At the r²SCAN level, Pd13Pt3 (Amm2) shows a total magnetic moment per atom of 0.42 μ_B/atom.